First-principles data

gaseous CH3CH2CH(CH3)NHC(CH3)CH2CH3
functional: ωB97M-V//ωB97X-D3(BJ)
remark: not checked against measurements
adiabatic ionisation potential (AIP): 4.61 eV

H transfer from adsorbed cyclo[C(CH2CH3)CH2CH2CH2CH] to the Si-terminated IrSi(011) surface (indexed with b < a < c) to form adsorbed cyclo[C(CH2CH3)CH2CH2CHCH]
functional: rev-vdW-DF2
stretched C-H bond length in the TS geometry (bond breaking): 1.34 Å
ν‡ (magnitude of the imaginary frequency, fixed slab): 523 1/cm
net Bader charge of the adsorbate at the transition state: -0.16 e
ZPE(TS) − ZPE(reactant state): -0.17 eV

amorphous In-Ga-Zn oxide (In:Ga:Zn = 1:3:2), Zn atom (bonded to 4 O; 3.31 Å from the defect) at interstitial H (charge -1; as H on metal; nearest metals Zn at 1.8 Å, In at 1.9 Å, Ga at 2.7 Å, In at 3.2 Å and Ga at 3.2 Å)
functional: LAK on r²SCAN geometries
remark: such values missed their lab check; a learned potential made the glass; usually not the lowest form at this charge
nuclear quadrupole coupling constant C_Q of ⁶⁷Zn: 24.3 MHz

zinc-blende GaAs (F-43m, no. 216), Si_{As} center, charge -1, atom: Si with 4 Ga at 2.37 to 2.38 Å, part of the defect
functional: r2SCAN meta-GGA
Si Bader charge q (ground state): -0.09 e

tetragonal HfO2 (P42/nmc), fully relaxed cell
functional: r²SCAN+rVV10
effective coordination number of Hf: 6.6
d_mean(Hf), bond length: 2.140 Å
effective coordination number of O: 3.3
d_mean(O), bond length: 2.140 Å

surface reaction SiH3OCH(CH2N(CH3)2)(CH3)(ads) → SiH2OCH(CH2N(CH3)2)(CH3)(ads) + H(ads) on Cu(111)
functional: r²SCAN+rVV10//rev-vdW-DF2
remark: the same calculation in rev-vdW-DF2 missed its lab check; it probably has a faster way to split; DFT didn't follow the whole path; the top lies below the separated reactants or products
E_a from the adsorbed reactant: -0.22 eV
apparent activation energy relative to the gas-phase reactant: -0.99 eV

non-crystalline TiO2 with 4.1 surface OH groups per square nanometer, reaction O-H* + Ru(dmbd)(CO)3 → O-Ru(CO)3(dmbd·H)* (Ru(dmbd)(CO)3 = tricarbonyl(2,3-dimethylbutadiene)ruthenium), 1.46 nm² slab cell, gas phase at 10 Pa
functional: transition-state theory on HSE06-D3(BJ)//r²SCAN+rVV10
remark: r2SCAN+rVV10 missed its lab check on sticking probabilities; a lower path may exist; one patch of a glass that a learned potential made
k_B T² d ln k/dT for the reaction from the adsorbed state at 250 °C: 0.74 eV
log10 k_fwd (k_fwd in s⁻¹, adsorbed reactant) at 250 °C: 5.5
log10 k_r (reverse reaction, k_r in s⁻¹) at 250 °C: 10.6
log10 of forward reaction events per site per second at 250 °C, disregarding the reverse reaction: 1.9

AlNi (Pm-3m, no. 221), under uniaxial tension along [110], all other stress components relaxed
functional: RPBE
remark: past the first instability in r2SCAN
tensile stress (true) at 10% extension: 15.9 GPa
tensile stress (true) at 12.5% extension: 18.4 GPa
tensile stress (true) at 15% extension: 20.2 GPa
tensile stress (true) at 17.5% extension: 21.5 GPa
tensile stress (true) at 20% extension: 21.8 GPa
tensile stress (true) at 22.5% extension: 21.7 GPa

180° domain wall parallel to (31-40) in AlP (wurtzite, P6_3mc), IDB*, kink density 1 per 3.5 cells, wall displacement via kink migration
functional: GGA-PBEsol
remark: not checked against measurements
domain wall energy density: 220.9 mJ/m²
domain-wall motion barrier per unit wall area: 110.9 mJ/m²
ΔP across the domain wall: 184.1 μC/cm²

solid Al(OtBu)3(C2H7N) (C2H7N has SMILES CNC), molecular crystal, space group P21/c, 4 formula units per primitive cell, hypothetical packing copied from the Ga analogue, an ordered model of a disordered crystal
functional: rev-vdW-DF2
d_avg(Al–O): 1.741 Å
d_avg(Al–N): 1.987 Å
shortest intermolecular oxygen–hydrogen contact distance: 1.97 Å
shortest intermolecular hydrogen–hydrogen contact distance: 2.14 Å
shortest intermolecular carbon–hydrogen contact distance: 2.79 Å
shortest intermolecular aluminum–nitrogen contact distance: 4.04 Å

the Σ29 (520)[001] symmetric tilt grain boundary in bcc Mo
functional: LAK + Landauer transport
remark: the same calculation in r2SCAN missed its lab check
specific resistance: 1.09 fΩ m²
R̄: 56.3 %
specific Landauer conductance (per unit area): 0.5152 ×10¹⁵ S/m²

the product complex of the gas-phase ligand exchange SiH2I2 + Al(CH3)3 → SiHI2CH3 + AlH(CH3)2, singlet
functional: ωB97X-D3(BJ)
ΔS(298 K, 1 bar) relative to separated reactants: -163.3 J/(mol K)
d(I–Al) of the additional bond between the reactants: 2.85 Å
Mayer bond index of the additional I–Al bond joining the two reactants: 0.33
q_Hirshfeld (first reactant fragment): 0.07 e